- AlV5 (space group C2/m), tantalum on the vanadium site (Ta_V) (site 2 of 3), 1 in every 20 substituted: PET-OMAD-S (machine-learned potential) substitution energy 0.21 eV
- B2 ruthenium aluminide, titanium on the ruthenium site (Ti_Ru), 1 in every 16 substituted: DFT (LDA) (remark: doubtful: it includes the strain energy of another functional's geometry) substitution energy 0.00 eV
- D019 Ir3Mo, gold on the iridium site (Au_Ir), 1 in every 18 substituted: DFT-r2SCAN substitution energy 1.84 eV
- AlB2-type ZrB2 (space group P6/mmm), Ga substituting for Zr, 1 in 8: DFT-PBEsol substitution energy 5.28 eV
- Ba2Ag3GaAl4 (space group C222), Sr substituting for Ba, 1 in 6: DFT-HSE06 substitution energy -0.13 eV
- β-zirconium monosilicide (space group Cmcm), hafnium on the zirconium site (Hf_Zr), 1 in every 12 substituted: MACE-MPA-0 (machine-learned potential) substitution energy 0.23 eV
- AlSc5N6 (space group P-3m1), yttrium on the scandium site (Y_Sc) (site 3 of 3), 1 in every 20 substituted: DFT-r2SCAN (remark: doubtful) substitution energy 1.25 eV
- LiSc2NbN4 (space group Fmm2), P substituting for N (next to 1 Li, 1 Nb and 4 Sc), 1 in 16: DFT-r2SCAN substitution energy 3.71 eV
- cesium hexabromouranate(IV) (space group Fm-3m), gadolinium on the uranium site (Gd_U), 1 in every 4 substituted: DFT-PBEsol substitution energy -2.61 eV
- niggliite (SnPt), vanadium on the tin site, 1 in every 16 substituted: DFT-r2SCAN (remark: doubtful: the run may have ended in a false, metastable or unconverged electronic or spin state) substitution energy 1.14 eV
- Sc4Zn (space group I4/mmm), Ga substituting for Zn, 1 in 5: optPBE-vdW substitution energy -0.59 eV
- potassium trivanadate (space group P2_1/m), lithium on the potassium site (Li_K), 1 in every 4 substituted: r2SCAN+D3(BJ) substitution energy 0.88 eV
- stannite-type CdCu2GeTe4, lead on the cadmium site (Pb_Cd), 1 in every 5 substituted: PET-OMat-S (machine-learned potential) substitution energy 0.71 eV
- AlTiN2 (space group I-42d), zinc on the aluminum site (Zn_Al), 1 in every 8 substituted: DFT-r2SCAN substitution energy 1.41 eV
- La2Ni2GeAs (space group P-6m2), Si substituting for Ge, 1 in 4: DFT-HSE06 substitution energy 0.08 eV
- kesterite copper zinc germanium sulfide, silicon on the zinc site (Si_Zn), 1 in every 5 substituted: DFT-PBEsol substitution energy 2.24 eV